First-principles data

Q: What does r2SCAN meta-GGA give for Ta₃Mo₂ in No. 166?
A: The bulk modulus is 231 GPa.

Q: What does r2SCAN+rVV10 give for Sb₂TeI in No. 166?
A: The bulk modulus is 25 GPa.

Task: estimate the r2SCAN+U result for Gd₂FeSbO₇ in No. 74.
Answer: bulk modulus 185 GPa

Q: What does r2SCAN meta-GGA give for RhIn3 in P42/mnm?
A: The bulk modulus is 88 GPa.

Q: What does r2SCAN meta-GGA give for ordered Mg₀.₁₂₅Zn₁.₈₇₅SiO₅ in No. 1?
A: The bulk modulus is 101 GPa.

Q: What does r2SCAN meta-GGA give for LaAu₂In₄ in No. 62?
A: The bulk modulus is 77 GPa.

Task: estimate the r2SCAN+rVV10 result for LiSn₄Te₅ in No. 139.
Answer: bulk modulus 44 GPa

Q: What does r2SCAN+U give for LiNi₃AlO₅ in No. 8?
A: The bulk modulus is 190 GPa.

Q: What does r2SCAN meta-GGA give for Sc₃P₂S in No. 71?
A: The bulk modulus is 104 GPa.

Task: estimate the r2SCAN meta-GGA result for TbNi₂GeP in No. 107.
Answer: bulk modulus 144 GPa

Q: What does r2SCAN meta-GGA give for Pd₇Au₄Cd in No. 2?
A: The bulk modulus is 164 GPa.

Q: What does r2SCAN+rVV10 give for PbMgF₆ in No. 148?
A: The bulk modulus is 33 GPa.

Task: estimate the r2SCAN+rVV10 result for SrIr in Cmcm.
Answer: bulk modulus 66 GPa

Task: estimate the r2SCAN meta-GGA result for MgAl₂Ge₂ in No. 164.
Answer: bulk modulus 67 GPa

When Eu (Im-3m) is measured, the bulk modulus is 8.3 GPa.
Q: What does r2SCAN meta-GGA give for Eu in No. 67?
A: The bulk modulus is 15 GPa.

Task: estimate the r2SCAN+rVV10 result for CsTbS₂ in No. 194.
Answer: bulk modulus 48 GPa